bare Cu(110) surface, full inhibitor layer of (dimethylamino)trimethylsilane (bound by SiMe3(NMe2) → SiC5H14N* + ½ H2), inhibitor coverage 1.9 nm⁻² (molecules), 1.08 nm² cell | r2SCAN+rVV10 | work function 3.14 eV
bare Ru(0001) surface, full inhibitor layer of pyridine (bound by pyridine → pyridine*), inhibitor coverage 2.5 nm⁻² (molecules), 1.57 nm² cell | r2SCAN+rVV10 | work function 3.74 eV
CH₃(ads) on Mo(110), slab area 1.12 × 10⁻¹⁴ cm² per cell | rev-vdW-DF2 | work function at a coverage of 7.1 per nm² 3.70 eV | adsorbate Bader charge, averaged over the adlayer, at 7.1 adsorbates/nm² -0.49 e | work function at a coverage of 8.9 per nm² 3.81 eV | adsorbate Bader charge, averaged over the adlayer, at 8.9 adsorbates/nm² -0.47 e | work function at a coverage of 9.8 per nm² 3.77 eV | adsorbate Bader charge, averaged over the adlayer, at 9.8 adsorbates/nm² -0.47 e